Simulation summary

DFT-PBEsol predicts that the band of the bend of OH bonded to Si (mixed with the motion of the slab's own bonds; Si-O stretch of OH bonded to Si; the higher in wavenumber of 2 such; 5 modes per cell) at the reacting site before the step O-H* + Si(nPr)(OMe)3 → O-Si(nPr)(OMe)2* + MeOH on α-cristobalite SiO2(101) slab bearing 4.9 single silanols (≡Si-OH) per square nanometer of surface (slab model with a cell area of 1.6 nm²) (remark: such values missed their lab check in r2SCAN+rVV10) has a mean harmonic wavenumber weighted by IR intensity of 972 cm^-1.
PBEsol at r²SCAN's lattice predicts that a defect pair of a N substitutional and interstitial C in Si (elemental silicon) (charge -1, C1 symmetry, local vibrational mode: the 3rd highest of 5) has a harmonic vibrational frequency (64-site supercell, single k-point) of 664 cm^-1.